Calculated properties

Compound	Symmetry	System	Method	Remark	Result
rhombohedral BFO	R3c	substitutional Sr impurity at the Bi site, 1 in 8	r2SCAN+rVV10	-	theoretical width of the largest electronic gap close to EF 0.897 eV; theoretical ε(lowest unoccupied) − ε(highest occupied) 0.000 eV
GaAl4P4As(010)	Cm	7.8 Å film	r2SCAN+D4	-	VBM depth below vacuum 5.9 eV
SnTe3(100)	P4/nmm	11.0 Å film	HSE06	-	theoretical energy band gap 0.0 eV
SrCaGe4O10	P1	-	TASK	-	lowest photon energy hν with α ≥ 10 μm⁻¹ 5.757 eV; reflectivity R(λ = 589 nm) 7.866 %; real refractive index (589 nm) 1.780; k (589 nm) 0.000; real refractive index (193 nm) 2.022; k (193 nm) 0.245
D019 Ni3In	-	substitutional Fe impurity at the Ni site, 1 in 18	PBEsol	-	density of electronic states g(E) within roughly 0.4 eV on either side of the Fermi level 1.066 states/eV per atom; spin polarisation near the Fermi level -22.48 %; net magnetic moment of the simulation cell (spin only) 5.463 μB; largest local magnetic moment (spin contribution) 2.784 μB
Pt8Sn(001)	I4/mmm	4.0 Å film	r2SCAN+SOC	doubtful: it includes the strain energy of another functional's geometry	surface formation energy 1.8 J m⁻²
Ni3Ag5	Cmmm	-	LDA	-	density of electronic states g(E) within roughly 0.4 eV on either side of the Fermi level 1.297 states/eV per atom; spin polarisation near the Fermi level -17.20 %; largest local magnetic moment (spin contribution) 0.211 μB
Ge3Si4	I-4m2	neutral Si vacancy (site 2 of 4), 28-atom cell, Ge-rich	PBEsol	-	defect formation energy 2.9 eV
WMo7N4	Pmm2	-	PBEsol	-	density of electronic states g(E) within roughly 0.4 eV on either side of the Fermi level 0.594 states/eV per atom
CaPtP(110)	Pmc21	11.5 Å film	HISS	-	theoretical energy band gap 0.2 eV
Ca3Zn3Cd	Imm2	-	PBEsol	-	formation energy per atom -0.2 eV/atom
NbW4(110)	C2/m	12.7 Å film	PBEsol	-	WF 4.5 eV
Y3Sc2	C2/c	(001) surface, 8.3 Å film	PET-MAD-S 1.6 (machine-learned potential)	-	surface formation energy 1.3 J m⁻²
W2Fe3P(10-10)	P63/mmc	8.2 Å film	PBEsol	-	WF 4.8 eV
Zr6MnBi2	P-62m	-	r²SCAN	-	net spin moment 0.4 μB/atom
Mg2PbF6	P-31m	-	PBEsol	-	VRH shear modulus G 30.28 GPa; Young's modulus E in the Hill approximation 79.85 GPa; elastic constant C11 122.2 GPa; elastic constant C12 58.91 GPa; elastic constant C13 55.74 GPa
GeSi4C2	Cm	Sn substituting for Si (site 5 of 8), 1 in 24	r2SCAN+SOC	doubtful: it includes the strain energy of another functional's geometry	substitution energy 1.9 eV
Y2MnNi4P3	P-4m2	neutral Ni vacancy (site 2 of 3), 40-atom cell	PBEsol	-	density of electronic states g(E) within roughly 0.4 eV on either side of the Fermi level 0.605 states/eV per atom; spin polarisation near the Fermi level 8.01 %; net magnetic moment of the simulation cell (spin only) 13.91 μB; largest local magnetic moment (spin contribution) 3.026 μB
Ti2CSb(11-20)	R-3m	4.8 Å film	r²SCAN	-	theoretical energy band gap 0.0 eV
half-Heusler TiIrAs	F-43m	-	r2SCAN-L	-	theoretical width of the largest electronic gap close to EF 1.017 eV; theoretical ε(lowest unoccupied) − ε(highest occupied) 1.017 eV
Ag8Al3(100)	C2/m	8.8 Å film	r2SCAN+D3(BJ)-ATM+SOC	-	WF 4.2 eV
Ti2Pt3Ni3	Pmmm	neutral Ti-on-Pt antisite defect (next to 6 Ni, 2 Pt and 4 Ti), 32-atom cell, from the pure elements	r2SCAN+rVV10	-	defect formation energy 1.4 eV
Ge2Si3	Imma	neutral Ge vacancy (next to 2 Ge and 2 Si), 50-atom cell, Ge-rich	r2SCAN+rVV10	-	defect formation energy 3.4 eV
Cs3F2Cl	P-3m1	-	HSE06	-	theoretical min. direct gap 6.277 eV
BaNi3(11-20)	R-3m	12.2 Å film	HSE06	-	WF 2.8 eV
K3Ta2PbO9	P-3m1	neutral K vacancy (site 1 of 2), 30-atom cell	PBEsol	-	density of electronic states g(E) within roughly 0.4 eV on either side of the Fermi level 0.553 states/eV per atom
VRh6Al	P4/mmm	neutral Al-on-V antisite, 32-atom cell	HSE12s	-	density of electronic states g(E) within roughly 0.4 eV on either side of the Fermi level 0.495 states/eV per atom
YbVO4	I41/amd	(110) surface, 7.4 Å film	r²SCAN	doubtful: it includes the strain energy of another functional's geometry	surface formation energy 1.0 J m⁻²
FeCo2NiSe6	R3	substitutional Pt impurity at the Co site (site 2 of 2), 1 in 6	LDA	doubtful: it includes the strain energy of another functional's geometry	substitution energy 0.4 eV
Cs3LaI6	P42/m	substitutional Rb impurity at the Cs site (next to 2 Cs and 8 I), 1 in 12	r2SCAN+D3(BJ)-ATM+SOC	doubtful: it includes the strain energy of another functional's geometry	substitution energy 0.2 eV
Hf5S8Se2	-	neutral Se vacancy in a sheet, 30-atom cell	LDA	doubtful: the moment doesn't fit the electron count, so bands are partly filled on this k-mesh	net magnetic moment of the simulation cell (spin only) 0.683 μB; largest local magnetic moment (spin contribution) 0.202 μB
CaNiN (calcium nickel nitride)	P42/mmc	substitutional Co impurity at the Ni site, 1 in 8	PBEsol	-	substitution energy 0.2 eV